Computed values

PBEsol on r²SCAN+rVV10 geometries run on w-Al0.67Sc0.33N(0001) capacitor (Pt(111) electrodes, shorted, V = 0), 8 cation planes thick, ordered alloy with zigzag chains of the rarer cation, fcc Pt strained to fit the film, abrupt single-domain model, with Al in place of all the outermost cations at its top interface, at the bottom electrode (remark: the same calculation in r2SCAN+rVV10 missed its lab check; includes any change in the interface's bonding) finished: n-type SBH difference between polarization states (away from minus toward the electrode) = -0.41 eV
CCSD(T)//ωB97X-D3(BJ) run on gas-phase ion-pair formation e⁻ + PtMe2 → PtMe⁻ + CH3⁺ + e⁻ (remark: not checked against measurements) finished: reaction threshold energy from thermochemistry at 0 K = 10.93 eV
LAK on r²SCAN geometries run on low-density a-InGaZnO4 (ρ = 5.53 g/cm³), Zn atom (bonded to 4 O; 2.70 Å from the defect) at an O vacancy holding one H (charge +1; as H on metal; the missing O was bonded to 1 In, 2 Ga and 1 Zn; nearest metals Ga at 1.7 Å, In at 2.5 Å, Ga at 2.6 Å, Zn at 2.7 Å and Ga at 3.4 Å) (remark: such values missed their lab check; a learned potential made the glass) finished: ⁶⁷Zn quadrupole coupling C_Q (eQV_zz/h) = -35.2 MHz
r²SCAN-D4//ωB97X-D3(BJ) run on gas-phase silylation reaction RhCl(PF3)2 + SiH2Cl2 → Rh(SiHCl2)(PF3)2 + HCl (remark: not checked against measurements) finished: enthalpy change at 298 K from the separated reactants to the singlet activated complex of step 1 of 2 = -93.2 kJ mol⁻¹
r²SCAN+rVV10 run on amorphous SiO2 with 4.1 OH per nm², band of the O-H stretch of weakly hydrogen-bonded OH bonded to Si (one mode per cell) at the reacting site after the step O-H* + SiCl4 → O-SiCl3* + HCl, 1.5 nm² cell (remark: one small patch, and a learned potential made the glass; the product may have lower forms) finished: d_avg of the bonds involved in the stretching mode = 0.966 Å, longitudinal Cartesian force constant between the bonded atoms = 47.2 eV/Å², d(H···Cl) = 2.40 Å
r²SCAN-D4//ωB97X-D3(BJ) run on F⁻ formation from gaseous CF2I2 by electron-induced ion-pair dissociation, leaving CFI2⁺ (remark: not checked against measurements) finished: reaction threshold energy from thermochemistry at 0 K = 8.99 eV
r²SCAN+rVV10 run on tetragonal (P42/nmc) HfO2 with Lu on 6.25% of the cation sites and compensating vacancies on 1.56% of the O sites, stress-free, one quasi-random Hf30Lu2O63 cell (remark: not checked against measurements) finished: arithmetic mean of the Voigt and Reuss bulk moduli = 205 GPa, arithmetic mean of the Voigt and Reuss shear moduli = 67 GPa
DFT (r2SCAN) run on Ru (P6_3/mmc), unsupported 0.47-nm-thick nanosheet with (10-10) faces, made, slab of 4 atomic layers cleaved to leave Ru 0.78 Å above the underlying plane on each face finished: geometry-optimised interlayer separation (layers 1 and 2 from the top) = 0.623 Å, geometry-optimised interlayer separation (layers 2 and 3 from the top) = 1.570 Å, geometry-optimised interlayer separation (layers 3 and 4 from the top) = 0.623 Å
rev-vdW-DF2 run on Al(CH3)2/Mo(111) adsorption system finished: minimum bond length from adsorbed-species aluminum to surface molybdenum = 2.64 Å, minimum bond length from adsorbed-species carbon to surface molybdenum = 2.31 Å, length of the Al–C bond in the adsorbed state = 2.17 Å, longest intra-adsorbate C-H bond length = 1.12 Å
HSE06 on r²SCAN geometries run on amorphous In-Ga-Zn-O (In:Ga:Zn = 2:3:1), O atom (neighbours Ga at 1.83 Å (which has 4 O), Zn at 1.96 Å (3 O), In at 2.08 Å (6 O); 3.22 Å from the defect) at an O vacancy (charge +1; the missing O was bonded to 1 In, 1 Ga and 2 Zn; nearest metals Zn at 1.9 Å, Zn at 1.9 Å, Ga at 2.0 Å, In at 2.4 Å and In at 3.3 Å) (remark: a learned potential made the glass; the structure isn't a minimum in HSE06; this form is never the stable one in HSE06) finished: l = 0 component of the spin population in the atom's PAW augmentation sphere = 0.007 electrons, p-projected spin density integrated over the atomic PAW sphere = 0.042 electrons
ωB97M-V//ωB97X-D3(BJ) run on gas-phase dissociation CoEt(CO)3⁺ → CoEt(CO)2 + CO⁺ (remark: not checked against measurements; the double hybrid and the other functionals disagree) finished: dissociation energy at 0 K = 8.36 eV
DFT (r2SCAN) run on β′-AgZn (Pm-3m), r2SCAN-optimized geometry finished: ballistic conductance per unit area across the (001) plane = 0.919 ×10¹⁵ S/m², ballistic conductance per unit area across the (110) plane = 0.898 ×10¹⁵ S/m², ballistic conductance per unit area across the (111) plane = 0.952 ×10¹⁵ S/m²
r²SCAN-D4//PBE0-D3(BJ) run on gas-phase reaction Ir(hfac)(C2H4)2 + H2 → IrH(C2H4)2 + Hhfac, hfac: hexafluoroacetylacetonato (remark: not checked against measurements; the saddle lies below the separated products; oxidative addition wasn't searched) finished: enthalpy of activation, ΔH‡, at T = 298 K for a single step, with separated reactants as the zero of enthalpy = 93.1 kJ mol⁻¹
RPBE run on single Rh adatom at an A-type step on Rh(111) with Ni in every other edge site (remark: the same calculation in r2SCAN+rVV10 missed its lab check on barriers; the slab's magnetism may be an artefact; the added element's arrangement is assumed) finished: terrace hopping barrier, upper terrace = 0.156 eV, edge-diffusion activation barrier at the lower step edge (hop mechanism) = 0.756 eV, barrier for adatom descent by rolling over the step edge, from the upper-edge site = 0.616 eV, excess energy of the hop-down transition state over the terrace-hop transition state = 0.466 eV, step-edge exchange barrier for downward transport, referenced to the adatom at the upper edge = 0.259 eV, excess energy of the exchange-descent transition state over the terrace-diffusion transition state = 0.108 eV
DFT-PBEsol run on wurtzite AlN co-doped with Ca (16.7% of cation sites) and Hf (16.7% of cation sites), (0001) film, -3% biaxial strain, one Al32Ca8Hf8N48 SQS (remark: the same calculation in r2SCAN+rVV10 missed its lab check) finished: squared thickness-mode coupling factor k_t² = 4.0 %
r²SCAN-D4//ωB97X-D3(BJ) run on gas-phase dissociative ionization e⁻ + SiMe2Cl2 → SiMeCl2 + CH3⁺ + 2 e⁻ (remark: not checked against measurements) finished: reaction threshold energy from thermochemistry at 0 K = 13.81 eV
ωB97M-V//ωB97X-D3(BJ) run on product complex of the gas-phase reaction Si(OCH3)3(CH2CH2CH3) + Si(OH)2(OSiH3)2 → Si(OCH3)2(CH2CH2CH3)(OSi(OH)(OSiH3)2) + CH3OH, singlet; second reactant: a molecular model of a geminal silanol; surface modeled: silica (remark: not checked against measurements) finished: ΔH(298 K) relative to separated reactants = -74.8 kJ mol⁻¹
transition-state theory on rev-vdW-DF2//r²SCAN+rVV10 run on a-HfO2 with a surface OH coverage of 6.7 per nm², reaction O-H* + HfCp(NMe2)3 → O-Hf(C5H5)(NMe2)2* + HNMe2 (HfCp(NMe2)3 = (cyclopentadienyl)tris(dimethylamido)hafnium) at a full inhibitor layer of ethanol (bound by EtOH + OH* → C2H5O* + H2O; 5.9 per nm²), surface cell area 1.19 nm², p = 10 Pa (remark: not checked against measurements; a surface atom is drawn up, over an unknown barrier; an unconfirmed saddle; one patch of a glass that a learned potential made; with estimated vibrations) finished: Arrhenius activation energy at 250 °C, relative to the adsorbed state = 2.41 eV, log10[k(250 °C)/s⁻¹] for the adsorbed precursor state reacting = -15.2, log10 of the backward rate constant (s⁻¹) at 250 °C = 10.5, log10 of the reaction probability per impingement at T = 250 °C = -28.6
a collision-limit estimate on ωB97M-V//PBE0-D3(BJ) run on the gas-phase reaction [ZrI4]2 → 2 ZrI4 (remark: not checked against measurements) finished: maximum possible log10 k∞ at 200 °C, k∞ in s⁻¹ = 12.9
hybrid DFT (HSE06) run on 4H-SiC, N-H pair (N_i–H_i), 4H polytype, charge +1, spin 1/2, about Cs symmetry, nucleus: N with 1 C at 1.35 Å and 2 Si at 1.75 to 1.77 Å, part of the defect and with the most spin finished: p-projected spin magnetization within the atom's PAW sphere = 0.321 electrons
HSE06 on r²SCAN+rVV10 geometries run on zinc blende AlN co-doped with 8.33% Mg and 8.33% Si on the cation sites, no applied stress, one SQS realization with cell contents Al40Mg4Si4N48 (remark: not checked against measurements) finished: energy relative to the wurtzite-type (B4) structure = 27.2 meV per formula unit
rev-vdW-DF2 run on the reaction Me-amd* + CH3CH2OH* → HMe-amd* + CH3CH2O* on Ir(111), HMe-amd: N,N'-dimethylacetamidine, Me-amd: N,N'-dimethylacetamidinate (remark: not checked against measurements) finished: ΔE_rxn (species adsorbed separately) = 0.24 eV
RPBE ΔSCF on r²SCAN+rVV10 geometries run on bare Cu(111), surface Cu atom (bonded to 9 Cu, and to N of the adsorbate; 0.1 Å above the adsorbate-free surface's top heavy atom; one of 3 alike) beside reacted FNO (split into F (on Cu) and NO (on Cu)), coverage 1.14 per nm² (remark: its lab check passed, but had no case like this; other products may be lower) finished: Cu 2p3/2 core-level binding energy relative to E_F (calibrated against one experimental peak) = 932.85 eV, Cu 2p3/2 core-level shift with respect to the substrate line = 0.04 eV
DFT (r2SCAN) run on Sc-doped tetragonal (P42/nmc) Hf0.5Zr0.5O2 with Sc on 12.5% of cation sites and compensating vacancies on 3.12% of O sites, no applied stress, one SQS realization with cell contents Hf14Zr14Sc4O62 (remark: the same calculation in r2SCAN+rVV10 missed its lab check; the tetragonal cell is distorted, and is tetragonal only on average) finished: mean static dielectric constant at fixed strain = 32.6, lowest principal static κ at fixed strain = 21.5, median principal value of the static relative permittivity tensor, constant strain = 30.9, ε_max^S (static, largest principal value) = 45.3
DFT (r2SCAN) run on an O vacancy with 2 N in place of 2 O beside it near the interface of amorphous HfO2 on amorphous In2O3, 2.0 Å into the amorphous HfO2 from interface 1 (remark: one site in one model; one charge is only metastable; the same calculation in HSE06 missed its lab check) finished: thermodynamic charge-state transition energy (+2/+1) measured from the valence band top of amorphous In2O3 = 1.38 eV, thermodynamic charge-state transition energy (+2/0) measured from the valence band top of amorphous In2O3 = 1.40 eV, thermodynamic charge-state transition energy (+1/0) measured from the valence band top of amorphous In2O3 = 1.43 eV
r²SCAN+rVV10 run on clean tungsten (110) surface, inhibitor layer of chlorotrimethylsilane (bound by SiMe3Cl → SiC3H9* + Cl*), 1.48 nm² periodic slab, molecular surface concentration 0.7 nm⁻² (remark: its electronic state is in doubt) finished: average silicon–tungsten distance for the bonds that attach the adsorbate to the surface = 2.71 Å, average carbon–tungsten distance for the bonds that attach the adsorbate to the surface = 2.62 Å, mean net Bader charge of the largest adsorbed fragment per molecule = -0.30 e, Δμ per cell vs. the uninhibited surface (positive for positive end outward) = 0.59 e Å
r²SCAN + defect scattering theory run on W5Si3 (I4/mcm), off-center O on Si's site, the 4a Si site (remark: not checked against measurements; spin-orbit coupling would change it) finished: Tr(Δρ_0)/(3c) (c → 0) = 41.5 μΩ cm per at.%, specific residual resistivity along the a axis (dilute limit) = 37.6 μΩ cm per at.%, c-axis residual resistivity per atomic percent in the dilute limit = 49.4 μΩ cm per at.%
r²SCAN + T-matrix and Boltzmann transport run on bixbyite In2O3 (Ia-3), vacancy on In's site, C2-symmetric In site, charge -3, no free-carrier scattering, 1e20 defects/cm³ (remark: this method missed its lab check on dopants that give free carriers; the defect's scattering is probably a little low; the change in the bonds probably reaches beyond the atoms calculated; a lower structure may have been missed; this charge state may not be the stable one) finished: suppression of the phonon thermal conductivity at room temperature = 25 %, Δ(1/κ) at room temperature = 24 m K/kW
rev-vdW-DF2 run on SiHCl on Si-terminated TiSi(210) (b < c < a setting) finished: shortest bond from adsorbate Si to surface Si = 2.46 Å, minimum bond length from adsorbed-species silicon to surface titanium = 2.48 Å, minimum bond length from adsorbed-species chlorine to surface titanium = 2.50 Å, length of the Si–H bond in the adsorbed state = 1.50 Å, length of the Si–Cl bond in the adsorbed state = 2.27 Å
PW6B95-D3(BJ)//ωB97X-D3(BJ) run on gas-phase protolysis NiCp2 + HCOOH → Ni(HCOO)Cp + CpH (remark: the same calculation in ωB97M-V missed its lab check on transition metals' reaction enthalpies) finished: ΔH_rxn at 298 K = 35.9 kJ mol⁻¹
HISS + one-dimensional multiphonon theory with HSE06 coupling run on GaN, vacancy-Ca pair (V_N–Ca_Ga), total magnetization (μB): 0 for q = +2, 1 for q = +1 (remark: from an extrapolated curve; other routes probably dominate; such values missed their lab check badly, and real capture can be far faster) finished: direct multiphonon electron capture cross-section at room temperature, charge state +2 = 5.7e-22 cm²
r²SCAN on HSE06 geometries run on Si, B–vacancy pair (V_Si–B_Si), charge -1, spin 1, about C3v symmetry, nucleus: Si with 3 Si at 2.36 to 2.37 Å, with the most spin, mean of 3 alike finished: net spin within the atom's Voronoi cell = 0.383 electrons